PET-OMat-S (machine-learned potential) gives Mo₂PtNi (Pmmm) a formation energy of -0.1 eV/atom. GFN1-xTB (tight binding) gives SiSn (R3̄m) a softest optical mode frequency at q = 0 (negative if unstable) of 37.32 cm^-1. DFT-PBEsol gives ThMn12-type Be₁₂Ti a density of 2.324 g/cc and an avg. NN distance rNN of 2.162 angstrom. Experiment gives it a density of 2.288 g/cm³ (X-ray density). DFT (LDA) predicts that a sheet of BiSBr has an avg. NN distance rNN of 2.807 angstrom, an out-of-plane distance between the outermost atoms of 6.390 angstrom, a cell length a of 4.043 angstrom, a cell parameter along the b axis of 5.491 angstrom and an average Bi-site bond length (6 nearest neighbors) of 2.807 angstrom.